Calculated properties

compound, space group, case, functional, remark, result
monoclinic B4 Ga1 Na3 O9, "P2₁/m, no. 11", for T = 600 K, r²SCAN, -, lattice thermal conductivity κL 1.8 W/(m K); isotopically pure κph 1.8 W/(m K); lattice thermal conductivity at a grain size of 100 nm 1.6 W/(m K); lattice thermal diffusivity αL 0.54 mm²/s; isochoric heat capacity per unit volume 3.25 MJ/(m³ K); Cv-weighted anharmonic phonon linewidth as % of frequency 5.3
orthorhombic Cr1 In1 O4, "Cmcm, no. 63", -, r2SCAN+U, -, phonon cutoff frequency 949 cm⁻¹; highest longitudinal-optic mode frequency at the Brillouin zone centre 947 cm⁻¹; mean phonon frequency 382 cm⁻¹; Debye temp. (from avg. phonon frequency) 733 K; maximum phonon gap width Δω_max 145 cm⁻¹; zero-point vibrational energy (ZPVE) 71.1 meV atom⁻¹
rhombohedral ordered CdTe₀.₂S₀.₈, "R3m, no. 160", for T = 300 K, r2SCAN+rVV10, -, phonon thermal conductivity along the a axis 4.4 W/(m K); lattice thermal conductivity κl in the b direction 4.4 W/(m K); lattice thermal conductivity κl in the c direction 2.0 W/(m K)
orthorhombic In4 S3, "Pnnm, no. 58", -, r2SCAN+rVV10, -, mean In on-site force constant 96 N/m; mean S on-site force constant 95 N/m
rhombohedral aluminum nitride (AlN), "R3m, no. 160", for T = 300 K, r²SCAN, -, frequency ω at which the normalized cumulative κL reaches 50% 203 cm⁻¹; frequency ω at which the normalized cumulative κL reaches 90% 392 cm⁻¹
rhombohedral Mg3 Mo1 O6, "R3̄, no. 148", -, r²SCAN, -, maximum polar LO phonon wavenumber 814 cm⁻¹
monoclinic Hf1 O6 Sn1 Sr2, "P2₁/c, no. 14", for T = 300 K, r²SCAN, -, phonon thermal conductivity along the a axis 4.5 W/(m K); lattice thermal conductivity κl in the b direction 4.8 W/(m K); lattice thermal conductivity κl in the c direction 4.7 W/(m K)
orthorhombic Al1 Ga1 Se3, "Cmc2₁, no. 36", -, r2SCAN and r2SCAN+rVV10, signs depend on the cell's orientation, Pockels coefficient r33 -1.60 pm/V; Pockels coefficient r23 1.31 pm/V; Pockels coefficient r42 0.44 pm/V; Pockels coefficient r13 0.13 pm/V; Pockels coefficient r51 0.05 pm/V